Computed values

1. Ga2In2SeTe3 (No. 25): GGA-PBEsol density of states within about 0.2 eV of the Fermi level 0.399 states/eV per atom
2. CoRu7 (No. 38), uniaxially strained by -1% along [001]: GGA-PBEsol density of states within about 0.2 eV of the Fermi level 0.944 states/eV per atom, energy relative to the unstrained cell 2.021 meV/atom, uniaxial stress, positive in tension -4.930 GPa
3. Ti3Zr2N5 (No. 12), +1.5% equibiaxial strain in (001), other strain components zero: DFT-LDA density of states within about 0.2 eV of the Fermi level 0.401 states/eV per atom, energy relative to the unstrained cell 9.855 meV/atom, mean in-plane stress, positive in tension 9.908 GPa
4. tungsten diarsenide (WAs2) (No. 139): PBE+rVV10L density of states within about 0.2 eV of the Fermi level 0.638 states/eV per atom, mean Fermi velocity 5.741 10⁵ m/s
5. NaSn2 (I4/mmm): WC density of states within about 0.2 eV of the Fermi level 0.469 states/eV per atom
6. MoNb (No. 65), shear strain of +5.4% between the [010] and [001] directions: RPBE density of states within about 0.2 eV of the Fermi level 0.635 states/eV per atom, mean Fermi velocity 7.494 10⁵ m/s
7. Na2Ga (I4/mcm): r2SCAN meta-GGA density of states within about 0.2 eV of the Fermi level 0.373 states/eV per atom
8. MnFeCoPd (Amm2), +1.5% biaxial strain in the (001) plane: GGA-PBE density of states within about 0.2 eV of the Fermi level 0.842 states/eV per atom, spin polarisation near the Fermi level -60.77 %, largest spin moment on one atom 3.604 μB, energy relative to the unstrained cell 4.904 meV/atom, mean in-plane stress, positive in tension 3.934 GPa
9. ZrSiCSn (No. 156): GGA-PBEsol (remark: doubtful: the cell's symmetry or starting geometry may have kept it from a lower structure) density of states within about 0.2 eV of the Fermi level 0.547 states/eV per atom
10. ZrTiC2 (No. 129), in the unit cell of HfZrC2: GGA-PBE (remark: doubtful) density of states within about 0.2 eV of the Fermi level 0.158 states/eV per atom
11. L12 Au3Pd (No. 221): revPBE density of states within about 0.2 eV of the Fermi level 0.328 states/eV per atom, mean Fermi velocity 8.226 10⁵ m/s
12. Co2IrNb (No. 123): r2SCAN meta-GGA density of states within about 0.2 eV of the Fermi level 0.660 states/eV per atom, mean Fermi velocity 3.519 10⁵ m/s
13. Li3AuI4 (I4/mmm): GGA-PBE density of states within about 0.2 eV of the Fermi level 0.091 states/eV per atom, shear modulus (Hill average) 11.59 GPa, Young's modulus (Hill average) 30.10 GPa, elastic constant C11 44.90 GPa, elastic constant C12 15.06 GPa, elastic constant C13 18.12 GPa
14. chromium nitride (CrN) (No. 187), shear strain of +1.12% between the [1-100] and [11-20] directions: DFT-LDA density of states within about 0.2 eV of the Fermi level 0.636 states/eV per atom, mean Fermi velocity 3.605 10⁵ m/s, energy relative to the unstrained cell 0.871 meV/atom, shear stress 3.240 GPa
15. SiC (Cm): RPBE density of states within about 0.2 eV of the Fermi level 0.237 states/eV per atom
16. Al2Ga2N3P (No. 8): revPBE density of states within about 0.2 eV of the Fermi level 0.022 states/eV per atom